a-SiO2 (4.1 OH/nm²), C atom (in a molecule with no bond to the surface; bonded to 3 H and C) of intact adsorbed HexSH, areal coverage of 0.69 per square nanometer | HSE06 ΔSCF on r²SCAN+rVV10 geometries (remark: its lab check passed, but had no case like this; one small patch, and a learned potential made the glass; the surface is metastable, as it has a lower form) | C 1s binding energy (referenced to the vacuum level of the adsorbate-free surface, calibrated to one measured line): 289.57 eV
hydroxylated (-111) surface of monoclinic HfO2 with 2.3 terminal and 2.3 bridging OH groups per nm², C atom (bonded to 2 H and 2 C; one of 2 alike) of intact adsorbed BuOH, areal coverage of 0.76 per square nanometer | r²SCAN ΔSCF on r²SCAN+rVV10 geometries (remark: its lab check passed, but had no case like this) | C 1s binding energy (referenced to the vacuum level of the adsorbate-free surface, calibrated to one measured line): 290.48 eV